First-principles data

At the PET-OMat-S (machine-learned potential) level, ordered MnS0.5Te0.5 (space group Cm, no. 8) (remark: without LO-TO splitting) shows a maximum zone-center phonon frequency (no LO-TO splitting) of 265 cm^-1. At the MACE-MPA-0 (machine-learned potential) level, YNbO4 (space group P-4m2) (remark: without LO-TO splitting) shows a maximum zone-center phonon frequency (no LO-TO splitting) of 630 cm^-1. Experimentally, YNbO4 (M fergusonite (monoclinic), C2/c) has a highest zone-centre phonon of 815 cm⁻¹ (powder, Raman-active modes only, Raman spectroscopy). According to MACE-MPA-0 (machine-learned potential), AgInO (space group P-42m, no. 111) (remark: doubtful: it relaxed to a cell whose proportions differ from the given one's by over 8%; without LO-TO splitting) has a maximum zone-center phonon frequency (no LO-TO splitting) of 498 cm^-1. According to PET-OMAD-S (machine-learned potential), hcp Cu (space group P63/mmc) (+2% biaxial strain in the (0001) plane) (remark: without LO-TO splitting) has a maximum zone-center phonon frequency (no LO-TO splitting) of 253 cm^-1.